compound; space group; case; theory; remark; result
Ba5Co5O14; C2, no. 5; -; r2SCAN+U; -; "E_above_hull 2 meV atom⁻¹; density 6.06 g/cm3"
SrCuInS3; P21/m; Sr vacancy, in the growth that favours it most; r2SCAN with HSE06 band edges; further charges may be stable; defect formation energy at mid-gap -0.15 eV
YZnPO; R-3m; O on P's site, in the growth that favours it most; r2SCAN with HSE06 band edges; further charges may be stable; defect formation energy at mid-gap 1.16 eV
Na2UO2(P2O7); Pna21; interstitial O, in the growth that favours it most; r2SCAN with HSE06 band edges; -; defect formation energy at mid-gap 2.60 eV
half-Heusler ScNiBi(110) surface; -; ScNiBi termination above ScNiBi, from the bulk band edges; HSE; -; electron affinity χ 3.5 eV
Ca2PO3N; Pnma; (100) surface, ending in CaN over half a plane of O, P and Ca, from the bulk band edges; r²SCAN; -; electron affinity χ 0.7 eV
K3Ta2S11(100) surface; C2/c, no. 15; K termination above S and S, from the bulk band edges; HSE; -; ionization energy 5.1 eV
BaAs3; C2/m, no. 12; dilute Cr dopant; r2SCAN+rVV10; it replaces As; "ΔH_sol at saturation 1.67 eV; relaxation volume ΔV_rel 2.6 Å³ per solute atom; magnetic moment m of the solute 3.4 μ_B"
beta-Ga2O3; -; Mg–Fe complex (Mg_Ga–Fe_Ga); HSE; -; "total magnetic moment in charge state +1 3 μ_B; total magnetic moment in charge state 0 4 μ_B; total magnetic moment in charge state -1 5 μ_B"
Hg2BeTe3; Cmc21, no. 36; Li-on-Hg substitution (Li_Hg), in the growth that favours it most; r2SCAN+rVV10 with HSE06 band edges; -; "formation energy in the 0 charge state with the Fermi level at the valence band maximum 0.49 eV; formation energy in the -1 charge state with the Fermi level at the valence band maximum 0.51 eV"
SiSeS; C2/m; F on Se's site; DD-RSH-CAM; -; "(1+/0) defect level above the top of the valence band 2.13 eV; (1+/0) defect level below the bottom of the conduction band 1.86 eV; (0/1-) defect level above the top of the valence band 3.03 eV; (0/1-) defect level below the bottom of the conduction band 0.96 eV"
grossite (CaAl4O7); -; (100) facet, half a layer of CaO termination above AlO2, from the bulk band edges; r²SCAN; -; ionization energy 6.6 eV